Calculated properties

formula; case; functional; remark; d(La–As) for the 4 closest As atoms [Å]; spring constant along the La–As axis for each of the 4 nearest As atoms [eV/Å²]
zinc blende aluminum arsenide; lanthanum-for-aluminum substitution (La_Al), zero net charge; PBEsol; "its small supercell probably lowers the symmetry; from a small supercell, whose images affect the defect strongly"; 2.82; 6.5